{"formula": "perovskite BaSnO3", "measured": "density 7.23 g/cm³ (cubic, calculated from lattice constant)", "xc": "r²SCAN", "mass density [g/cm^3]": 7.16, "ΔE vs. competing phases [meV per atom]": -36, "E_coh per atom [eV per atom]": 5.23}
{"formula": "B12 H12 Li2", "sg": "Fm-3, cubic", "measured": "B12 H12 Li2 (cubic, Pa-3): density 1.178 g/cm³ (X-ray density, powder X-ray diffraction)", "xc": "r²SCAN", "mass density [g/cm^3]": 1.05, "ΔE vs. competing phases [meV per atom]": 52, "E_coh per atom [eV per atom]": 4.36}
{"formula": "Cu4 Hg1 Sm1", "sg": "F-43m, cubic", "xc": "r²SCAN", "mass density [g/cm^3]": 10.74, "ΔE vs. competing phases [meV per atom]": -10, "density of states at the Fermi level [per eV per atom]": 0.44}
{"formula": "Cs1 Sb1 Se2", "sg": "P21/c, monoclinic", "measured": "density 4.92 g/cm³ (direct density measurement)", "xc": "r²SCAN", "mass density [g/cm^3]": 4.64, "ΔE vs. competing phases [meV per atom]": -18, "E_coh per atom [eV per atom]": 2.92}
{"formula": "F4 Mn1 Tl1", "sg": "C2/c, monoclinic", "xc": "r2SCAN+U", "mass density [g/cm^3]": 6.14, "ΔE vs. competing phases [meV per atom]": -30}
{"formula": "Fe1 Ga1 Ge1", "sg": "Fddd, orthorhombic", "xc": "r²SCAN", "mass density [g/cm^3]": 7.53, "ΔE vs. competing phases [meV per atom]": 107, "E_coh per atom [eV per atom]": 3.76, "density of states at the Fermi level [per eV per atom]": 0.47}
{"formula": "epsilon1-Cu3Ge", "xc": "r²SCAN", "mass density [g/cm^3]": 8.84, "ΔE vs. competing phases [meV per atom]": 15, "E_coh per atom [eV per atom]": 3.88, "density of states at the Fermi level [per eV per atom]": 0.26}
{"formula": "Al1 N2 Y3", "sg": "P63/mmc, hexagonal", "xc": "r²SCAN", "mass density [g/cm^3]": 4.84, "ΔE vs. competing phases [meV per atom]": 121, "E_coh per atom [eV per atom]": 5.61, "density of states at the Fermi level [per eV per atom]": 0.34}
{"formula": "Th3P4-type Nd3S4", "measured": "density 6.02 g/cm³ (x-ray)", "xc": "r²SCAN", "mass density [g/cm^3]": 5.87, "ΔE vs. competing phases [meV per atom]": 39, "density of states at the Fermi level [per eV per atom]": 0.69}
{"formula": "6H-BaTcO3", "sg": "P63/mmc", "xc": "r²SCAN", "mass density [g/cm^3]": 6.94, "ΔE vs. competing phases [meV per atom]": -73, "E_coh per atom [eV per atom]": 5.78}
{"formula": "Na2GeS3", "sg": "P21/c", "measured": "density 2.51 g/cm³ (monoclinic)", "xc": "r2SCAN+rVV10", "mass density [g/cm^3]": 2.61, "ΔE vs. competing phases [meV per atom]": -10, "E_coh per atom [eV per atom]": 3.59}
{"formula": "Ca3 Sn1", "sg": "Pm-3m, cubic", "xc": "r²SCAN", "mass density [g/cm^3]": 3.18, "ΔE vs. competing phases [meV per atom]": 53, "E_coh per atom [eV per atom]": 2.90, "density of states at the Fermi level [per eV per atom]": 0.09}
{"formula": "Fe3 Mn1 Ti2", "sg": "P63/mmc, hexagonal", "xc": "r²SCAN", "mass density [g/cm^3]": 6.51, "ΔE vs. competing phases [meV per atom]": 11, "E_coh per atom [eV per atom]": 4.61, "density of states at the Fermi level [per eV per atom]": 0.47}
{"formula": "Mn4Al5", "sg": "C2/m", "xc": "r²SCAN", "mass density [g/cm^3]": 4.67, "ΔE vs. competing phases [meV per atom]": 21, "E_coh per atom [eV per atom]": 3.72, "density of states at the Fermi level [per eV per atom]": 0.41}
{"formula": "Cd1 Mg1 Te2", "sg": "P-4m2, tetragonal", "xc": "r²SCAN", "mass density [g/cm^3]": 4.72, "ΔE vs. competing phases [meV per atom]": 3, "E_coh per atom [eV per atom]": 2.64}
{"formula": "As3 Cs1 Ge3", "sg": "Pnma, orthorhombic", "xc": "r2SCAN+rVV10", "mass density [g/cm^3]": 5.02, "ΔE vs. competing phases [meV per atom]": -17, "E_coh per atom [eV per atom]": 3.44}
{"formula": "Mo2 O6 V1", "sg": "P42/mnm, tetragonal", "xc": "r2SCAN+U", "mass density [g/cm^3]": 5.70, "ΔE vs. competing phases [meV per atom]": 11, "density of states at the Fermi level [per eV per atom]": 0.20}
{"formula": "Fe4 Ni1", "sg": "R-3m, rhombohedral", "xc": "r²SCAN", "mass density [g/cm^3]": 8.04, "ΔE vs. competing phases [meV per atom]": 22, "E_coh per atom [eV per atom]": 4.70, "density of states at the Fermi level [per eV per atom]": 0.60}
{"formula": "Ga4 Pu1", "sg": "Imma, orthorhombic", "xc": "r²SCAN", "mass density [g/cm^3]": 9.21, "ΔE vs. competing phases [meV per atom]": 20, "E_coh per atom [eV per atom]": 3.30, "density of states at the Fermi level [per eV per atom]": 0.47}
{"formula": "Ag2 Hf1 K2 Te4", "sg": "C222, orthorhombic", "xc": "r2SCAN+rVV10", "mass density [g/cm^3]": 5.50, "ΔE vs. competing phases [meV per atom]": 16, "E_coh per atom [eV per atom]": 3.60}
{"formula": "La1 P2 Rh2", "sg": "P4/nmm, tetragonal", "xc": "r²SCAN", "mass density [g/cm^3]": 7.96, "ΔE vs. competing phases [meV per atom]": 2, "E_coh per atom [eV per atom]": 5.55, "density of states at the Fermi level [per eV per atom]": 0.50}
{"formula": "C2 Cu1 K2 O6", "sg": "Fdd2, orthorhombic", "measured": "density 2.79 g/cm³ (single crystal)", "xc": "r²SCAN", "mass density [g/cm^3]": 2.82, "ΔE vs. competing phases [meV per atom]": -45, "E_coh per atom [eV per atom]": 5.06}
{"formula": "CrMoS4", "sg": "P-6m2", "xc": "r2SCAN+rVV10", "mass density [g/cm^3]": 4.33, "ΔE vs. competing phases [meV per atom]": 95, "E_coh per atom [eV per atom]": 4.52, "density of states at the Fermi level [per eV per atom]": 0.07}
{"formula": "Li1 Nb1 O2", "sg": "P63/mmc, hexagonal", "xc": "r²SCAN", "mass density [g/cm^3]": 5.75, "ΔE vs. competing phases [meV per atom]": -117, "E_coh per atom [eV per atom]": 6.02}